[HSE06] 4H-silicon carbide, oxygen substitutional on carbon (O_C), 4H polytype, hexagonal (h) C site, charge +1, 1 unpaired electron (remark: from a small supercell, whose images affect the defect strongly): minimum oxygen–silicon separation r_min = 1.82 angstrom, k_stretch(O–Si) for the nearest Si = 3.7 eV/Å², oxygen–silicon separation for the 2nd to 3rd closest neighbouring silicon atoms = 1.85 angstrom, k_stretch(O–Si) for the 2nd–3rd closest Si atoms to O = 2.4 eV/Å², interatomic distance r(O–Si) to the 4th closest Si atom = 2.55 angstrom, k_stretch(O–Si) for the 4th nearest Si = 2.6 eV/Å²
[PBEsol] beta-silicon nitride, interstitial oxygen (O_i), charge -2: O–Si distance to the 2 nearest Si neighbors = 1.77 angstrom, force constant k of the O–Si stretch (2 nearest Si atoms) = 8.2 eV/Å², minimum oxygen–nitrogen separation r_min = 2.28 angstrom, k_stretch(O–N) for the nearest N = 10.2 eV/Å², d(O–N) for the 2nd closest N atom = 2.42 angstrom, radial O–N force constant k_r (2nd closest neighbouring N atom) = 6.5 eV/Å²